{"formula": "C14H12CuN4O4", "sg": "C2/c", "xc": "DFT-HSE06", "theoretical band gap [eV]": 4.06}
{"formula": "Ni7ZnSb2As2", "sg": "I4/mmm", "xc": "DFT-r2SCAN", "zinc electric field gradient (V_zz) [×10²¹ V/m²]": -0.19, "η_Q(Zn)": 0.00, "absolute value of eQV_zz/h at the zinc nucleus [MHz]": 0.562, "highest ν_NQR(Zn) [MHz]": 0.169, "antimony electric field gradient (V_zz) [×10²¹ V/m²]": 3.99, "η_Q(Sb)": 0.00}
{"formula": "PdTeO4", "sg": "Pbcn", "xc": "r2SCAN shifted to the HSE06 gap", "static refractive index n(0)": 2.87, "electronic part of the relative permittivity (ε_el)": 8.24, "refractive index n (λ = 589 nm)": 2.53, "Δn(λ → ∞)": 0.222, "birefringence at a wavelength of 589 nm": 0.694, "threshold energy for direct absorption of 1 per micrometer [eV]": 1.24}
{"formula": "YInGeS4", "sg": "P21", "xc": "r2SCAN+rVV10", "modulus of elasticity in shear [GPa]": 17.4, "tensile modulus [GPa]": 43.5, "Poisson ratio (ν)": 0.25, "mass density [g cm⁻³]": 3.93, "hydrostatic bulk modulus [GPa]": 27.2, "universal anisotropy factor A_U": 1.0}
{"formula": "Mn3PtTe8", "sg": "R-3m", "xc": "r2SCAN+rVV10", "D(E_F) with spin-orbit interaction [per eV per atom]": 0.37}
{"formula": "CaLa2H8", "sg": "Immm", "xc": "DFT-r2SCAN", "average volume per atom [Å³ per atom]": 11.6}
{"formula": "CsFeCrCl6", "sg": "C2", "xc": "r2SCAN+U+rVV10", "a-axis hole mass m_h,a [m0]": 9.6}
{"formula": "Cd4BeTe5", "sg": "I-4", "xc": "r2SCAN shifted to the HSE06 gap + spin-orbit coupling", "static refractive index n(0)": 2.69, "electronic part of the relative permittivity (ε_el)": 7.25, "refractive index n (λ = 589 nm)": 3.01, "Δn(λ → ∞)": 0.014, "birefringence at a wavelength of 589 nm": 0.008, "threshold energy for direct absorption of 1 per micrometer [eV]": 1.85}